{"compound": "vacancy of W beside an adatom of H in free-standing monolayer 2H-WS2", "method": "r2SCAN+rVV10", "lowest-energy charge state for a mid-gap Fermi level [e]": 0.00}
{"compound": "H_Se in free-standing monolayer 1T-ZrSe2", "method": "dielectric-dependent range-separated hybrid r2SCAN", "lowest-energy charge state for a mid-gap Fermi level [e]": 1, "q_max (stable charge states) [e]": 1, "most negative stable charge state [e]": 0.00}
{"compound": "Sb on In's site beside a vacancy of Se in free-standing monolayer InSe", "method": "r2SCAN+rVV10", "lowest-energy charge state for a mid-gap Fermi level [e]": 0.00}
{"compound": "N on B's site in free-standing monolayer h-BN", "method": "dielectric-dependent range-separated hybrid r2SCAN", "lowest-energy charge state for a mid-gap Fermi level [e]": 0.00, "q_max (stable charge states) [e]": 1, "most negative stable charge state [e]": -1}
{"compound": "Au adatom on freestanding monolayer 2H-MoS2 under 4% biaxial tensile strain", "method": "r2SCAN+rVV10", "lowest-energy charge state for a mid-gap Fermi level [e]": 0.00}
{"compound": "an adatom of S on free-standing monolayer 1T-ZrS2", "method": "dielectric-dependent range-separated hybrid r2SCAN", "lowest-energy charge state for a mid-gap Fermi level [e]": 0.00, "q_max (stable charge states) [e]": 2, "most negative stable charge state [e]": -2}
{"compound": "Ge_Sn in free-standing puckered monolayer SnS", "method": "HSE06 hybrid DFT", "lowest-energy charge state for a mid-gap Fermi level [e]": 0.00, "q_max (stable charge states) [e]": 2, "most negative stable charge state [e]": 0.00}
{"compound": "hafnium atom replacing tungsten in a free-standing 2H-WSe2 monolayer", "method": "dielectric-dependent range-separated hybrid r2SCAN", "lowest-energy charge state for a mid-gap Fermi level [e]": -1, "q_max (stable charge states) [e]": 1, "most negative stable charge state [e]": -2}
{"compound": "P_Se in a penta-PdSe2 single layer without substrate", "method": "HSE06 hybrid DFT", "lowest-energy charge state for a mid-gap Fermi level [e]": 0.00, "q_max (stable charge states) [e]": 1, "most negative stable charge state [e]": -1}
{"compound": "Zr_Hf in free-standing monolayer 1T-HfSe2", "method": "r2SCAN+rVV10", "lowest-energy charge state for a mid-gap Fermi level [e]": 0.00}
{"compound": "OH substituting for Se in freestanding monolayer 2H-MoSe2", "method": "dielectric-dependent range-separated hybrid r2SCAN", "lowest-energy charge state for a mid-gap Fermi level [e]": 1, "q_max (stable charge states) [e]": 1, "most negative stable charge state [e]": -1}
{"compound": "S on Hf's site in free-standing monolayer 1T-HfS2", "method": "r2SCAN+rVV10", "lowest-energy charge state for a mid-gap Fermi level [e]": 0.00}
{"compound": "Al on Te's site in free-standing monolayer 2H-MoTe2", "method": "HSE06 hybrid DFT", "lowest-energy charge state for a mid-gap Fermi level [e]": -1, "q_max (stable charge states) [e]": 0.00, "most negative stable charge state [e]": -1}
{"compound": "Ge_S in free-standing puckered monolayer GeS", "method": "r2SCAN+rVV10", "lowest-energy charge state for a mid-gap Fermi level [e]": 0.00}
{"compound": "La_Pt in free-standing monolayer 1T-PtSe2", "method": "rev-vdW-DF2", "lowest-energy charge state for a mid-gap Fermi level [e]": 0.00}
{"compound": "P_Se substitutional impurity in unsupported Janus monolayer WSSe with 2H structure", "method": "r2SCAN+rVV10", "lowest-energy charge state for a mid-gap Fermi level [e]": -1}